DFT results

Q: What does r2SCAN + SOC give for electron transport in zircon-type ScAsO<sub>4</sub>?
A: The maximum power factor divided by relaxation time at 300 K with a Seebeck coefficient magnitude of at least 100 μV/K is 3.1 ×10¹⁰ W/(m K² s) and the maximum power factor divided by relaxation time at 600 K with a Seebeck coefficient magnitude of at least 100 μV/K is 20 ×10¹⁰ W/(m K² s).

Q: What does HSE06 + SOC give for holes in Ti2Ni2InSb (I-42d)?
A: The peak thermoelectric power factor per relaxation time at 300 K is 24 ×10¹⁰ W/(m K² s), the peak thermoelectric power factor per relaxation time at 600 K is 48 ×10¹⁰ W/(m K² s) and the peak thermoelectric power factor per relaxation time at 900 K is 60 ×10¹⁰ W/(m K² s).